Simulation summary

amorphous HfO2 with 6.7 F per nm², surface Hf atom (bonded to 3 O and 4 F; 2.7 Å below the surface's top heavy atom)
functional: r²SCAN on r²SCAN+rVV10 geometries
remark: one small patch, and a learned potential made the glass; the surface is metastable, as it has a lower form
ground-state partial charge on Hf from Bader analysis: 2.71 e
q_Bader(Hf) with the core hole (hole charge included): 2.88 e